| Formula | Symmetry | Case | Functional | Remark | Result | expt. |
|---|---|---|---|---|---|---|
| cubic MoGe | P213 | - | r2SCAN | - | atomic volume 15.4 Å³ per atom | - |
| trigonal SrBi2O6 | P-31m | Al-for-Bi substitution, site fraction 1/6 | r2SCAN | - | cell parameter a 5.486 angstrom; c-axis length 5.356 angstrom; ⟨d⟩ from the doped site to its 6 NNs 1.894 angstrom; atomic volume change ΔΩ/Ω_0 -3.722 % | - |
| YRhPt | Imma | neutral Y-on-Pt antisite, 36-atom cell | r2SCAN+SOC | - | density of states within about 0.4 eV of the Fermi energy 0.679 states/eV per atom | - |
| MgCd2SSe2 | Imm2 | As substituting for Se, 1 in 10 | HSE06 | - | calculated widest DOS gap near the Fermi level E_F 0.943 eV; calculated energy of the lowest unoccupied state relative to the highest occupied state 0.943 eV; net magnetic moment of the simulation cell (spin only) 1 μB; maximum local spin moment 0.388 μB | - |
| chalcopyrite zinc tin antimonide | - | - | HISS | - | calculated widest DOS gap near the Fermi level E_F 0.943 eV; calculated energy of the lowest unoccupied state relative to the highest occupied state 0.943 eV | band gap 0.4 eV (chalcopyrite, 298 K) |
| FePtNi | - | (100) film, about 8 Å thick (on the ordered crystal's own axes), with Pd for the outermost Fe | MS-PBEl | - | calculated band gap 0.00 eV | - |
| triclinic Ti5O9 | P-1 | - | r2SCAN | - | formation enthalpy -3.28 eV atom⁻¹ | formation enthalpy -4319.5 kJ/mol (298 K) |
| rhombohedral Al3BP2As2 | R3m | neutral As-on-P antisite defect (site 1 of 2), supercell size: 32 atoms | HSE06 | - | calculated widest DOS gap near the Fermi level E_F 1.442 eV; calculated energy of the lowest unoccupied state relative to the highest occupied state 1.442 eV | - |
| trigonal PtCuAl3 | P3m1 | - | PBEsol | - | density of states within about 0.2 eV of the Fermi energy 0.202 states/eV per atom; polycrystalline shear modulus in the Voigt-Reuss-Hill approximation 74.81 GPa; Hill-averaged Young's modulus 189.4 GPa; elastic constant C11 220.6 GPa; elastic constant C12 92.67 GPa; elastic constant C13 71.51 GPa | - |
| tetragonal FeCo2Pt(100) | I-4m2 | 7.2 Å thick film | HISS | doubtful: it includes the strain energy of another functional's geometry | surface formation energy 1.44 J/m^2 | - |
| trigonal Al6P5Sb | P3m1 | - | PBEsol | - | density of states within about 0.4 eV of the Fermi energy 0.066 states/eV per atom | - |
| tetragonal TiCuAl | I4mm | - | LDA | - | density of states within about 0.4 eV of the Fermi energy 0.724 states/eV per atom | - |
| monoclinic Ag2Al(010) | Cm | 8.7 Å thick film | PBEsol | doubtful | density of states within about 0.2 eV of the Fermi energy 0.322 states/eV per atom | - |
| rhombohedral La6Ir2CoAu | R3 | Mn-for-Ir substitution (next to 1 Co and 6 La), site fraction 1/6 | r2SCAN | - | cell parameter a 7.236 angstrom; c-axis length 20.13 angstrom; ⟨d⟩ from the doped site to its 7 NNs 3.094 angstrom; atomic volume change ΔΩ/Ω_0 0.217 % | - |
| YNiCu | - | (110) thin film, ~9 Å thick, indexed on the ordered crystal's axes, outermost Cu replaced by Au | HSE06 | - | density of states within about 0.2 eV of the Fermi energy 0.438 states/eV per atom | - |
| rhombohedral Mo2C (dimolybdenum carbide) | R-3m | - | r2SCAN+SOC | - | density of states within about 0.2 eV of the Fermi energy 0.518 states/eV per atom; mean carrier speed at the Fermi energy 5.562 10⁵ m/s | - |
| Cd2HgZnTe4 | Pm | neutral Hg vacancy, 32-atom cell | DSH | doubtful | net magnetic moment of the simulation cell (spin only) 2 μB | - |
| hexagonal Sc4CuC2Sb | P-6m2 | As-for-Sb substitution, site fraction 1/4 | PET-OMAD-S (machine-learned potential) | - | substitutional energy -0.28 eV | - |
| triclinic Sn2Si5CGe6 | P1 | neutral Ge monovacancy (site 2 of 6), supercell size: 28 atoms | HSE06 | - | calculated energy of the lowest unoccupied state relative to the highest occupied state 0.000 eV | - |
| tetragonal Sr2Sb | I4/mmm | Ga-for-Sb substitution, site fraction 1/10 | HSE06+SOC | doubtful | calculated widest DOS gap near the Fermi level E_F 0.402 eV; calculated energy of the lowest unoccupied state relative to the highest occupied state 0.402 eV | - |
| orthorhombic WRu6Al5 | Cmmm | - | HSE06 | - | density of states within about 0.4 eV of the Fermi energy 0.332 states/eV per atom | - |
| triclinic Hf3ZrO | P1 | P-for-O substitution (next to 5 Hf and 1 Zr), site fraction 1/6 | GAM | doubtful: it includes the strain energy of another functional's geometry | substitutional energy 3.89 eV | - |
| monoclinic lanthanum tantalate | - | Ba-for-La substitution, site fraction 1/4 | r2SCAN | - | substitutional energy 4.41 eV | - |
| monoclinic NaAlSe2 | C2/c | Sb-for-Se substitution, site fraction 1/16 | PBEsol+D3(BJ) | - | calculated widest DOS gap near the Fermi level E_F 1.530 eV; calculated energy of the lowest unoccupied state relative to the highest occupied state 0.260 eV | - |